Computed values

r2SCAN+rVV10 run on monoclinic ZrTe3(001)/trigonal MgBr2(0001) finished: shortest nearest-neighbour distance across the interface = 3.82 Å, interfacial dipole = 0.0781 eV
r2SCAN+rVV10 run on tetragonal In(110)/orthorhombic Bi2S3(100) finished: shortest nearest-neighbour distance across the interface = 2.65 Å, interfacial dipole = -0.0797 eV
r2SCAN+rVV10 run on cubic Co2FeAl(110)/orthorhombic SrSnO3(001), fit 2 finished: shortest nearest-neighbour distance across the interface = 1.85 Å, interfacial dipole = 0.991 eV
r2SCAN+rVV10 run on tetragonal MoO2(100)/cubic ZnS(110) finished: shortest nearest-neighbour distance across the interface = 2.99 Å, interfacial dipole = 0.0344 eV